| compound | functional | remark | result |
|---|---|---|---|
| an adatom of Se on free-standing monolayer WSe2 (2H) under 4% biaxial tension | r²SCAN+rVV10 | not checked against measurements | ΔH_f (neutral, Δμ_Se = 0, bulk Se reference) 1.38 eV; zero-charge formation energy in W-rich growth conditions 2.12 eV; zero-charge formation energy in Se-rich growth conditions 1.38 eV |
| Sb_Ge point defect in unsupported puckered 2D GeS | r²SCAN+rVV10 | not checked against measurements | formation energy when neutral (from solid Sb and diamond-structure Ge) 1.10 eV |